First-principles data

## SmMnSbO in P4/nmm, at 600 K
r²SCAN results
median group velocity of heat-carrying phonons along the direction of highest thermal conductivity: 1.4 km/s
median lifetime of the phonons responsible for heat conduction along the easiest heat-flow direction: 4.5 ps

## Au1 Ce2 O1 P2 in P$\bar{1}$, calculated at 600 K
r²SCAN results
median group velocity of heat-carrying phonons along the direction of highest thermal conductivity: 1.5 km/s
median lifetime of the phonons responsible for heat conduction along the easiest heat-flow direction: 7.5 ps

## Cu1 O2 Se2 Sr2 Zn1 in P3m1, calculated at 300 K
r²SCAN results
median group velocity of heat-carrying phonons along the direction of highest thermal conductivity: 1.4 km/s
median lifetime of the phonons responsible for heat conduction along the easiest heat-flow direction: 8.0 ps

## Ge1 S1 Se3 Zr1 in Cmc2$_{1}$, calculated at 300 K
r²SCAN+rVV10 results
median phonon group velocity (heat-carrying modes, minimum-κ direction): 1.2 km/s
median phonon lifetime (heat-carrying modes, minimum-κ direction): 81 ps

## Cr1 La1 O1 S2 in Pnma, calculated at 300 K
r²SCAN results
median group velocity of heat-carrying phonons along the direction of highest thermal conductivity: 1.9 km/s
median lifetime of the phonons responsible for heat conduction along the easiest heat-flow direction: 7.6 ps

## Ge2 Hf1 O7 Sr1 in C2, calculated at 300 K
r²SCAN results
median group velocity of heat-carrying phonons along the direction of highest thermal conductivity: 2.5 km/s
median lifetime of the phonons responsible for heat conduction along the easiest heat-flow direction: 6.4 ps

## Ge1 O6 V2 in P$\bar{1}$, calculated at 600 K
r²SCAN+U results
median group velocity of heat-carrying phonons along the direction of highest thermal conductivity: 3.5 km/s
median lifetime of the phonons responsible for heat conduction along the easiest heat-flow direction: 2.2 ps

## Si1 Te4 Zr1 in Cmc2$_{1}$, calculated at 300 K
r²SCAN+rVV10 results
median group velocity of heat-carrying phonons along the direction of highest thermal conductivity: 1.5 km/s
median lifetime of the phonons responsible for heat conduction along the easiest heat-flow direction: 24 ps

## NaInSe2 in R-3m, at 300 K
r²SCAN results
median group velocity of heat-carrying phonons along the direction of highest thermal conductivity: 1.5 km/s
median lifetime of the phonons responsible for heat conduction along the easiest heat-flow direction: 3.7 ps

## Mg2 O4 Si1 in P$\bar{3}$m1, calculated at 600 K
r²SCAN results
median phonon group velocity (heat-carrying modes, minimum-κ direction): 2.5 km/s
median phonon lifetime (heat-carrying modes, minimum-κ direction): 1.4 ps

## AlB2-type MgB2 in P6/mmm, at 300 K
r²SCAN results
median group velocity of heat-carrying phonons along the direction of highest thermal conductivity: 5.6 km/s
median lifetime of the phonons responsible for heat conduction along the easiest heat-flow direction: 4.1 ps

## Ga1 S1 in R$\bar{3}$m, calculated at 600 K
r²SCAN+rVV10 results
median group velocity of heat-carrying phonons along the direction of highest thermal conductivity: 2.1 km/s
median lifetime of the phonons responsible for heat conduction along the easiest heat-flow direction: 14 ps